Calculated properties

LiNaSSe3V2 in C2/m, #12
functional: HSE06 hybrid DFT
crystallographic density Dx: 4.910 g/cm^3
mean distance to the closest neighbouring atom: 2.504 Å
lattice constant a: 28.30 Å
cell length b: 3.361 Å
c-axis lattice parameter: 5.823 Å
angle β between the conventional lattice vectors a and c: 101.8 degrees